First-principles data

Q: What does PBEsol give for the band of the C-C stretch of CH2 bonded to two C (mixed with the bend of CH bonded to two C and Ir; the 4th highest in wavenumber of 4 such; one mode per cell) at the reacting site after the step O-H* + Ir(EtCp)(cod) → O-Ir(cod)* + EtCpH (cod = 1,5-cyclooctadiene) on α-cristobalite SiO2(101) with 4.9 single silanols per nm² (1.6 nm² cell) (remark: not checked against measurements; another conformer than in r2SCAN+rVV10; the product may have lower forms)?
A: The infrared intensity I⊥ (per cell, field perpendicular to the surface plane) is 1.1 km/mol.